Calculated properties

LaIrCuZn [R3m] by r²SCAN → colour parameter L* 80, redness (a*) 3, b* value 2, metric chroma C*ab 4
TaRh3Ga2 [P4/mmm] by r²SCAN → colour parameter L* 80, redness (a*) -2, b* value 7, metric chroma C*ab 8
Sr2MgAu2 [P4/mbm] by r²SCAN → colour parameter L* 86, redness (a*) -4, b* value 4, metric chroma C*ab 6
YCoGa4 [Cmcm] by r²SCAN → colour parameter L* 80, redness (a*) -1, b* value 0.00, metric chroma C*ab 1
Y4AuBiSe2 [P2/m] by r²SCAN+rVV10 → colour parameter L* 63, redness (a*) 0.00, b* value -2, metric chroma C*ab 2
LaAtBr [Cmcm] by r²SCAN+rVV10 → colour parameter L* 44, redness (a*) 5, b* value 2, metric chroma C*ab 5
La8Bi4AsTe3 [R-3m] by r²SCAN+rVV10 → colour parameter L* 65, redness (a*) -1, b* value -2, metric chroma C*ab 3
TaNiAs2 [Pnma] by r²SCAN → colour parameter L* 74, redness (a*) 2, b* value 3, metric chroma C*ab 3
ZrFeNiAl [F-43m] by r²SCAN → colour parameter L* 74, redness (a*) 2, b* value 3, metric chroma C*ab 4
Pd4AgAu5 [P4/mmm] by r²SCAN → colour parameter L* 82, redness (a*) 1, b* value 7, metric chroma C*ab 7
Sc4InSnC2 [P-6m2] by r²SCAN → colour parameter L* 76, redness (a*) -1, b* value 12, metric chroma C*ab 12
Pt2SbTe2 [P63/mmc] by r²SCAN+rVV10 → colour parameter L* 78, redness (a*) -1, b* value -4, metric chroma C*ab 5
Mg3Ni2Rh [P-3m1] by r²SCAN → colour parameter L* 81, redness (a*) 3, b* value 10, metric chroma C*ab 11
Mg3In3Sn2 [Pmmm] by r²SCAN → colour parameter L* 94, redness (a*) -1, b* value 2, metric chroma C*ab 2
CaMg4Si3 [P4/mmm] by r²SCAN → colour parameter L* 76, redness (a*) -2, b* value -3, metric chroma C*ab 4
Ca2Ni2Ga [C2/c] by r²SCAN → colour parameter L* 81, redness (a*) -1, b* value 7, metric chroma C*ab 7